Simulation summary

[HSE06@PBE] Y₃Si₆N₁₁ (P4bm, No. 100), biaxial ε_∥ = -1.5%, (110) plane: calculated band gap E_g = 4.41 eV
[PET-MAD-S 1.6 (machine-learned potential)] NbWO₄ (Cmmm, No. 65), biaxial ε_∥ = +4.5%, (001) plane: lowest q = 0 optical phonon frequency ν_opt (minus sign if imaginary) = 157.7 cm^-1